DFT results

Formula & Case & Theory & Remark & Segregation energy at the preferred site with respect to the substitutional position in bulk Mo (negative = exothermic) [eV] \\
\hline
Mo (bcc) sigma-5 (210)[001] symmetric tilt boundary containing Pb & solute concentration at the boundary of 1 atom/0.89 nm² & RPBE & the same calculation in r2SCAN missed its lab check & -1.42 \\